When Mg4As2O9 (space group P-3) is calculated with HSE03, the calculated smallest valence-to-conduction band gap at the same k-point is 2.708 eV.
We ran WC on HAlO2 (space group Pmn21) and found that its calculated smallest valence-to-conduction band gap at the same k-point is 6.084 eV.
When half-Heusler TiCoAs (space group F-43m, No. 216) (at 2.5 GPa) is calculated with GW (G0W0 from PBE), the calculated smallest valence-to-conduction band gap at the same k-point is 2.209 eV.
When trigonal In2AlP2As (space group P3m1, No. 156) is calculated with HSE06@PBE, the calculated smallest valence-to-conduction band gap at the same k-point is 1.366 eV.
When Mo2S3Se (space group P3m1) (+1% uniaxial strain along [11-20]) is calculated with PBE+D3(BJ), the calculated smallest valence-to-conduction band gap at the same k-point is 1.283 eV.
When rhombohedral SiGe (space group R-3m, No. 166) (+2% axial strain in the [11-20] direction) is calculated with HSE03, the calculated smallest valence-to-conduction band gap at the same k-point is 1.064 eV.
When hexagonal Na3Sb (space group P63/mmc) is calculated with GW (G0W0 from PBE), the calculated smallest valence-to-conduction band gap at the same k-point is 1.011 eV. As measured, it has a band gap of 1.1 eV (hexagonal, Na3As type, n-type).
When trigonal SiC (space group P3m1, No. 156) is calculated with HSE06@PBE, the calculated smallest valence-to-conduction band gap at the same k-point is 3.918 eV. Measurements on SiC (cubic, F-43m) find a smallest direct gap of 6.0 eV (300 K).